Formula & Symmetry & System & Method & Remark & Result & experimental value \\
\hline
InAsO$_{4}$ (indium(III) arsenate) & Cmcm, No. 63 & - & AM05 & - & cell volume per atom 13.4 Å3/atom & - \\
KrH$_{2}$ & P4$_{2}$/mnm, No. 136 & - & HSE06 hybrid DFT & - & computed bandgap 9.86 eV & - \\
GeO$_{2}$ (germanium oxide) & I4/m, No. 87 & - & HSE06 hybrid DFT & - & computed minimum vertical band gap 4.971 eV & GeO2 (rutile, P42/mnm): optical gap = 5.35 eV (direct-allowed transition) \\
tetragonal ZnAuAgGeTe4 & I-4, tetragonal & with the lattice vectors of AgAuCdGeTe4 & PET-MAD-S 1.6 (machine-learned potential) & without LO-TO splitting & highest phonon wavenumber at q = 0 (without LO–TO splitting) 188 cm^-1 & - \\